At the DFT (r2SCAN) level, Cu₂GaS₃ (space group Cc) shows a formation energy of -0.58 eV per atom.

At the r2SCAN+rVV10 level, AgMgAlTe3 (space group Cm) shows a formation energy of -0.58 eV per atom.